r²SCAN predicts that the (11-20) surface of Mg6Ir2Ag in P-3m1 (6.8 Å film) has an E<sub>vac</sub> − E<sub>F</sub> of 4.0 eV.